First-principles data

| Formula | Space group | System | Method | Remark | Result |
|---|---|---|---|---|---|
| Pt$_5$AgSi (platinum silver silicide) | P4/mmm, no. 123 | (111) top surface, current in that plane and perpendicular to [1-10], single crystal with fully diffuse surfaces | r²SCAN + a Boltzmann size-effect model | not checked against measurements; its bulk resistivity comes from a calculation that missed its lab check | square-wire resistivity at 295 K and 5 nm linewidth 31.3 micro-ohm cm; square-wire resistivity at 295 K and 10 nm linewidth 23.1 micro-ohm cm; square-wire resistivity at 295 K and 20 nm linewidth 18.8 micro-ohm cm |
| Hf(MeCp)2Me(OMe) adsorbed on dried amorphous SiO2, with strained, exposed Si and 1.4 free OH per nm² | - | coverage 0.69 per nm², intact | ωB97M-V//r²SCAN+rVV10 | the same calculation in r2SCAN+rVV10 missed its lab check; one small patch, and a learned potential made the glass; the surface is metastable, as it has a lower form | adsorption energy, negative when adsorption is favourable -2.40 eV |
| hydroxylated monoclinic HfO2(-111), with 2.3 terminal OH and 2.3 bridging OH per nm² | - | gain peak (mostly the bend of OH bonded to two Hf) in the infrared difference spectrum (after less before, reacting groups only, field normal to the surface, 20 cm-1 line width) of the step O-H* + O-HfCl3* → (O)2HfCl2* + HCl (earlier: HfCl4 binds at O-H and loses Cl as HCl), 1.3 nm² cell | r²SCAN+rVV10 | such values missed their lab check in r2SCAN+rVV10; the product may have lower forms | ω$_{harm}$ 1073 1/cm |
| amorphous In-Zn-O with In:Zn = 1:3 | - | In atom (bonded to 6 O; 3.18 Å from the defect) at an O vacancy holding one H (charge -1; as H on metal; the missing O was bonded to 1 In and 3 Zn; nearest metals Zn at 1.5 Å, Zn at 1.7 Å, Zn at 1.8 Å, Zn at 2.6 Å and Zn at 2.9 Å) | DFT (r2SCAN) | such values missed their lab check, which had only other elements; a learned potential made the glass; metals trap two of the electrons, and in HSE06 such forms are almost never as stable as charge +1 | QCC C_Q for In-115 -119 MHz; EFG asymmetry parameter η 0.77 |
| a Si dangling bond (backed by two O and one Si) with B in place of the Si near the interface of SiO2 on Si0.75Ge0.25(110) strained to Si | - | 1.4 Å into the amorphous SiO2 from interface 1 | hybrid DFT (HSE06) | one site in one model | total spin magnetization in charge state 0 0.00 μ_B; shortest interatomic distance from the B atom to a bonded neighbour, O, charge state 0 1.356 angstrom; atomic charge of B in the intrinsic atomic orbital basis, charge state 0 0.42 e |
| Al | Fm-3m | Hf on Al's site at the 1/2⟨110⟩ 60° dislocation, Burgers vector 1/2⟨110⟩, line along ⟨110⟩, glide plane (111), one defect per 8.5 Å of line | DFT-PBEsol | the same calculation in r2SCAN missed its lab check | defect–dislocation binding energy, positive for attraction 0.14 eV |
| bare RuAl(110) | - | intact adsorbed BMe3, coverage 1.00 per nm² | r²SCAN on r²SCAN+rVV10 geometries | - | work function of the adsorbate-covered surface 4.25 eV |
| Li$_2$AuIn intermetallic | F$\bar{4}$3m, no. 216 | - | RPBE | not checked against measurements | Fermi surface area (both spin channels included) 29.4 Å⁻²; average carrier speed at the Fermi level 10.6 ×10⁵ m/s; electronic density of states at the Fermi energy, N(E$_F$) 0.324 states/(eV atom) |
| clean Ge(001)-2x1 | - | reaction Si2H6(g) → Si2H5* + H* (dissociative adsorption) at the two atoms of one dimer (bare Ge and bare Ge), 2.56 nm² cell | transition-state theory on r²SCAN+rVV10 | this method missed its lab check on barriers | log₁₀ of the rate of crossing the barrier from the gas, per free site, in s⁻¹, at p = 1 Torr and T = 300 °C 1.8; log₁₀ of the rate of crossing the barrier from the gas, per free site, in s⁻¹, at p = 1 Torr and T = 400 °C 1.7; log₁₀ of the rate of crossing the barrier from the gas, per free site, in s⁻¹, at p = 1 Torr and T = 500 °C 1.7; log10 k$_{ads}$→TS (k in s⁻¹) at 300 °C 8.3; log10 k$_{ads}$→TS (k in s⁻¹) at 400 °C 8.9; log10 k$_{ads}$→TS (k in s⁻¹) at 500 °C 9.4 |
| fragmentation Ta(CH$_3$O)$_3$(NH$_3$)(a) → Ta(CH$_3$O)$_2$(NH$_3$)(a) + CH$_3$O(a) on (10$\bar{1}$1)-oriented ε-TaN with nitrogen termination | - | - | RPBE//rev-vdW-DF2 | this method puts whole depositions too far uphill | ΔE$_{rxn}$ (species adsorbed separately) -0.92 eV |
| CCNH$_2$ adsorbed on the Co (0001) facet | - | - | RPBE//rev-vdW-DF2 | the same calculation in rev-vdW-DF2 missed its lab check | formation energy relative to CH$_4$(g), NH$_3$(g) and H$_2$(g) 3.87 eV |
| dissociation of adsorbed CH$_3$CHC into adsorbed CH$_2$CHC and H on Mo(321) | - | - | optB88-vdW//rev-vdW-DF2 | not checked against measurements | ΔE$_{rxn}$ (species adsorbed separately) -0.84 eV |
| GaEt3 adsorbed on bare bixbyite In2O3(111) | - | coverage 0.56 per nm², intact | r²SCAN+rVV10 | - | energy cost of deforming the surface to its adsorbed geometry 0.17 eV; adsorbate distortion energy 0.60 eV; interaction term of the adsorption energy, with adsorbate and surface in their deformed geometries -2.65 eV; nonlocal dispersion contribution to the adsorption energy -0.67 eV |
| underdense amorphous InGaZnO$_4$ of density 4.75 g/cm³ | - | Zn atom (bonded to 3 O and 1 H; to 4 O without the defect; 1.97 Å from the defect) at an O vacancy holding two H (charge +2; as one H on metal and a hydroxyl; the missing O was bonded to 1 In and 3 Zn; nearest metals Zn at 1.9 Å, In at 1.9 Å, Zn at 2.0 Å, Zn at 3.1 Å and Zn at 3.2 Å) | DFT (r2SCAN) | such values missed their lab check; a learned potential made the glass | ⁶⁷Zn C_Q -32.3 MHz; EFG asymmetry parameter η 0.83 |
| the reaction Ru(cyclo[C(CHCH3)CHCHCHCH])(EtCp)* → Ru(EtCp)* + cyclo[C(CHCH3)CHCHCHCH]* on Ru/Si-terminated CsCl-type RuSi(110) | - | - | RPBE//rev-vdW-DF2 | this method puts whole depositions too far uphill | ΔE$_{rxn}$ (species adsorbed separately) -1.28 eV |
| NiAl intermetallic | Pm$\bar{3}$m, no. 221 | free-standing (110) nanofilm (thickness 3.04 nm), 15 atomic layers, with 8.6 O atoms/nm² adsorbed in an ordered layer on the top face | PBEsol on rescaled r²SCAN geometries | - | N(E$_F$) per atom of the conductor 0.421 states/(eV atom) |